First-principles data

compound  case  method  remark  quadrupole coupling C_Q of ⁷¹Ga [MHz]
amorphous InGaZnO4  Ga atom (bonded to 4 O at 1.79 to 1.89 Å), defect-free, quenched sample 7  r2SCAN with semicore states  such values missed their lab check; a learned potential made the glass  -19.2